{"compound": "Pt₄NiCu₃", "space_group": "P4/mmm", "method": "EAM (force field)", "incompressibility [GPa]": 199}
{"compound": "Ir₂Ni₄Al₂C", "space_group": "P4/mmm", "method": "DFT (PBEsol)", "average volume per atom [Å^3/atom]": 11.6}